Compound & Symmetry & Theory & Remark & Energy of mixing from Rb and W in the Im-3m structure [meV/atom] \\
\hline
RbW3 & Fm-3m & DFT (PBEsol) & doubtful: the cell and its end members may not have kept one structure & 1996 \\
Rb3W & Fm-3m & DFT (PBEsol) & doubtful: the cell and its end members may not have kept one structure & 2087 \\